DFT results

r²SCAN predicts that Ta at the Mo Σ3 (111) symmetric tilt GB with [1$\bar{1}$0] tilt axis (bcc) (lowest-energy site, one solute atom per 0.69 nm²) has a d$_{min}$(Ta-Mo) at the Ta solute of 2.71 Å, a Bader charge of solute Ta of 0.67 e and a Voronoi volume of the Ta solute of 17.7 Å³.

r2SCAN+rVV10 predicts that SiH$_{4}$ on Si(111) terminated by one CH$_{3}$ group per surface Si atom (adsorbed without dissociation, 0.87/nm²) has an energy cost of deforming the surface to its adsorbed geometry of 0.00 eV, an E(adsorbate in adsorbed geometry) − E(relaxed free adsorbate) of 0.00 eV, an adsorbate-surface interaction energy E$_{int}$ at the adsorbed geometry of -0.15 eV, a nonlocal dispersion contribution to the adsorption energy of -0.10 eV, an adsorption ΔZPE of 0.02 eV and a maximum harmonic frequency of the adsorbate of 2239 cm-1.

GGA-PBEsol gives substitutional Pd (Pd$_{Ir}$) in fcc Ir (No. 225) (remark: this method missed its lab check) an elastic dipole P, with P$_{ij}$ = P δ$_{ij}$ (positive for expansion of the host) of 0.9 eV.

PBE0-D3(BJ) gives the gas-phase reaction Cu(hfac)2(AsH3) → Cu(hfac)2 + AsH3 (hfac: hexafluoroacetylacetonato) (remark: this method missed its lab check) a reaction enthalpy for bond cleavage at 298 K of 23.0 kJ mol⁻¹ and a ΔS of reaction at T = 298 K and p = 1 bar of 109 J/(mol K).

HSE06 on r2SCAN geometries gives an O atom (bonded to 2 In and 1 Ga; to 3 In and 1 Ga without the defect; 2.14 Å from the defect) at an O vacancy (charge +2; the missing O was bonded to 1 Ga and 3 Zn; nearest metals Ga at 2.1 Å, Zn at 2.2 Å, Zn at 2.3 Å, Zn at 2.7 Å and Zn at 3.2 Å) in amorphous In-Ga-Zn oxide (In:Ga:Zn = 2:1:2) (remark: such values missed their lab check; a learned potential made the glass; includes a lasting rearrangement of the glass; the sign means little, as η is near 1) an electric quadrupole coupling constant C_Q of the O-17 nucleus of -4.68 MHz.

r²SCAN predicts that an extra Cu atom in amorphous HfO2 (charge -1, mean over cells' lowest sites) (remark: this method missed its lab check; a learned potential made the glass; charge or spin leaves the guest in some cells) has a nearest-neighbour distance from Cu of 1.96 Å.

ωB97X-D3(BJ) predicts that gaseous GaMe2(NMe3)⁺ (singlet, cation of: dimethyl(trimethylamine)gallium) has a ZPE of 5.365 eV.

transition-state theory on HSE06-D3(BJ)//r2SCAN+rVV10 gives the reaction [C2F3O2]* + Ru(tmm)(CO)3 → [C2F3O2]Ru(tmm)(CO)2* + CO (Ru(tmm)(CO)3 = tricarbonyl(trimethylenemethane)ruthenium) at a full inhibitor layer of CF3COOH (bound by CF3COOH + OH* → C2O2F3* + H2O; 3.4 per nm²) on amorphous SiO$_{2}$ with 4.1 OH per 100 Å² of surface (surface cell area 1.45 nm², p = 10 Pa) (remark: not checked against measurements; an unconfirmed saddle; one patch of a glass that a learned potential made; the slab has a lower form; with estimated vibrations) a log10 of the site-normalized net reaction rate in s⁻¹ at 150 °C, with competing channels neglected of -18.7, a log10 of the site-normalized net reaction rate in s⁻¹ at 250 °C, with competing channels neglected of -15.5 and a log10 of the site-normalized net reaction rate in s⁻¹ at 350 °C, with competing channels neglected of -13.3.

r2SCAN on HSE06 geometries gives the complex formed by a Ga vacancy and Si incorporated on the Ga sublattice (V$_{Ga}$–Si$_{Ga}$) in InGaZnO$_{4}$ (No. 10) (Ga and Zn ordered in rows, charge -1, spin 1/2, about C1 symmetry, nucleus: O with 2 Ga at 1.89 to 2.20 Å and 2 Zn at 1.98 to 1.99 Å, 2.55 Å from the atom with the most spin) (remark: this charge is never the stable one; in a test radical the isotropic part was over 25% off the all-electron value) an isotropic hyperfine parameter a for ¹⁷O of -24.8 MHz and a ¹⁷O dipolar hyperfine coupling T (A∥ = a$_{iso}$ + 2T) of -16.2 MHz.

RPBE//rev-vdW-DF2 gives the heterogeneous reaction Ti(C$_{6}$H$_{6}$)$_{2}$(gas) + Si$_{2}$H$_{6}$(gas) → TiSi$_{2}$(solid) + 2 C$_{6}$H$_{6}$(gas) + 3 H$_{2}$(gas) (remark: this method missed its lab check, putting depositions too far uphill) a ΔE$_{elec}$ of reaction of -2.13 eV, a Gibbs free energy of reaction at 200 °C and 1 bar partial pressure of each gas of -3.76 eV, a Gibbs free energy of reaction at 300 °C and 1 bar partial pressure of each gas of -4.08 eV and a Gibbs free energy of reaction at 400 °C and 1 bar partial pressure of each gas of -4.40 eV.

transition-state theory on rev-vdW-DF2//r2SCAN+rVV10 gives bis(ethylbenzene)molybdenum adsorbed on clean Pt(111) surface (slab cell with a surface area of 1.07 nm²) (remark: this method missed its lab check on desorption; a structure isn't fully relaxed; crowded by its periodic images; its electronic state is in doubt; the adsorbed molecule has a nearly broken bond) an Arrhenius activation energy E$_{a}$,des for desorption of the intact molecule, T = 250 °C of 2.90 eV, a log10[k$_{des}$,mol (s⁻¹)] at 150 °C of -13.8, a log10[k$_{des}$,mol (s⁻¹)] at 250 °C of -7.2, a log10[k$_{des}$,mol (s⁻¹)] at 350 °C of -2.7 and a log10[k$_{des}$,mol (s⁻¹)] at 450 °C of 0.5.

r2SCAN + Kubo-Greenwood on PBEsol geometries predicts that randomly distributed H interstitials in Co (No. 194) (12.0 for every 100 sites of the host lattice, starting from ferromagnetic order, stationary atoms, mean over transport directions, conductivities of both spins summed) (remark: not checked against measurements; the extrapolation to zero broadening is over 20% unsure; spin mixing could raise it; functionals differ widely on it; this functional tends to overestimate metals' moments) has a residual resistivity ρ$_{0}$ of 14.5 μΩ cm and a residual resistivity per unit defect concentration of 1.2 μΩ cm per % of sites.

PBE0-D3(BJ)//ωB97X-D3(BJ) predicts that the gas-phase dissociative ionization e⁻ + Si(nPr)F3 → SiF3⁺ + nPr + 2 e⁻ (remark: not checked against measurements) has a minimum energy thermochemically required for the reaction at 0 K of 13.27 eV.

PBEsol on HSE06 geometries gives H at an interstitial site (H$_{i}$) in zinc blende SiGe (No. 216) (an ordered alloy, charge 0, spin 1/2, about C3v symmetry, nucleus: H with 1 Si at 1.58 Å, part of the defect, 4.33 Å from the atom with the most spin) (remark: this charge is never the stable one; probably depends on the cell's size; sensitive to the k-mesh) a site spin magnetisation (Voronoi-cell integration) of 0.013 electrons.

r2SCAN on HSE06 geometries gives B incorporated on the Hf sublattice (B$_{Hf}$) in baddeleyite-type HfO$_{2}$ (charge 0, spin 1/2, about C1 symmetry, nucleus: Hf with 7 O at 2.03 to 2.25 Å, 4.22 Å from the atom with the most spin) a site spin magnetisation (Voronoi-cell integration) of 0.008 electrons.

HSE06 on r2SCAN geometries predicts that an O atom (bonded to 4 Zn; 3.35 Å from the defect) at an O vacancy holding one H (charge +1; as H on metal; the missing O was bonded to 1 Ga and 3 Zn; nearest metals Zn at 1.8 Å, Zn at 1.9 Å, Zn at 2.3 Å, Ga at 2.8 Å and Zn at 3.3 Å) in amorphous 1:3:6 indium-gallium-zinc oxide (remark: such values missed their lab check; a learned potential made the glass) has an electric quadrupole coupling constant C_Q of the O-17 nucleus of 1.00 MHz.

rev-vdW-DF2//r2SCAN+rVV10 predicts that tetrakis(dimethylamido)hafnium adsorbed on a full inhibitor layer of benzotriazole (bound by benzotriazole → C6H5N3*; 1.9 per nm²) on bare Ru(0001) (1.57 nm² cell) (remark: not checked against measurements) has an energy change on adsorption of the intact molecule (negative if bound) of -0.97 eV.

scalar-relativistic LDA predicts that a pair of neutral Rh and Au atoms in vacuum (lowest-energy electronic solution found, vs. two non-interacting atoms) (remark: not checked against measurements) has an interaction potential at an internuclear distance of 1.5 Å of 25.03 eV, an interaction potential at an internuclear distance of 1.6 Å of 14.50 eV, an interaction potential at an internuclear distance of 1.8 Å of 3.231 eV, an interaction potential at an internuclear distance of 2 Å of -1.331 eV, an interaction potential at an internuclear distance of 2.2 Å of -2.919 eV and an interaction potential at an internuclear distance of 2.4 Å of -3.251 eV.

r2SCAN+rVV10 gives the Al(111) surface carrying 7.3 adsorbed chlorine atoms per nm², with no termination before adsorption (A = 0.83 nm² per surface cell) (remark: a rebuilt layer, which a real surface needn't reach) a broken backbonds per supercell of 9.

GGA-PBEsol predicts that D022 Al$_{3}$Ta (D0_22 structure) (remark: not checked against measurements) has an electron-phonon interaction constant lambda of 0.126, a transport electron-phonon coupling constant λ$_{tr}$ along a of 0.123, a transport EPC constant λ$_{tr}$ (c axis) of 0.150 and an ω$_{log}$ of 26.5 meV.

r²SCAN gives an extra Zn atom in amorphous Al2SiO5 (charge +2, mean over cells) (remark: a learned potential made the glass) a Bader charge of zinc (Zn) at the beginning of the diffusion hop of 1.40 e, a total magnetic moment in the initial state of migration of 0 μB, a nearest-neighbor distance of Zn in the initial state of migration of 1.93 Å and a deformation energy of the glass, initial site of the hop of 2.20 eV.

transition-state theory on r2SCAN+rVV10 gives HfCl4 adsorbed on a full inhibitor layer of thiophene (bound by thiophene → C4H4S*; 2.7 per nm²), less one molecule per cell, on clean W(110) surface (surface cell area 1.48 nm², p = 10 Pa) (remark: not checked against measurements; with estimated vibrations) a log10(θ) at adsorption-desorption equilibrium for the intact molecule, 250 °C, reactions ignored of 0.0.

LDA gives the perovskite polymorph of BaTiO$_{3}$ ((110) film at +2% biaxial strain, space group Cm, pseudocubic axes a ≤ b, single domain at 0 K and fixed strain) (remark: the same calculation in r2SCAN+rVV10 missed its lab check; the cell is polar, so this may be a frozen ferroelectric's response) a secant permittivity along the film normal between ±1 MV/cm of 68.6, a field-induced polarization perpendicular to the film at 1 MV/cm, for the stiffer field polarity of 5.98 μC cm⁻² and an energy density ∫E dP on charging to 1 MV/cm in the stiffer of the two out-of-plane directions of 3.09 J/cm³.

r²SCAN predicts that (01$\bar{1}$2) cleavage of SiC (No. 186) (4H polytype, cut dividing one atomic layer between the two surfaces, both C-terminated) (remark: this cut was chosen for its relaxed work, and a flat one may break fewer bonds) has a largest magnetic moment on any atom after rigid separation by 1.05 Å of 0.30 μB, a largest magnetic moment on any atom after rigid separation by 1.4 Å of 0.56 μB, a largest magnetic moment on any atom after rigid separation by 1.9 Å of 0.39 μB, a largest magnetic moment on any atom after rigid separation by 2.6 Å of 0.86 μB and a largest magnetic moment on any atom after rigid separation by 3.6 Å of 0.52 μB.